DFT results

formula; symmetry; theory; V/N [Å³ per atom]
VNbZn₂La₄O₁₂; P1̄; r²SCAN; 12.7